HfZrC2 (P-6m2) by WC (remark: doubtful: it includes the strain energy of another functional's geometry) → configurational energy (P63/mmc ordering taken as zero) 5.548 meV atom⁻¹
zinc molybdenum nitride (ZnMoN2) (No. 164) by DFT-LDA (remark: doubtful: it includes the strain energy of another functional's geometry) → configurational energy (P63/mmc ordering taken as zero) 311.3 meV atom⁻¹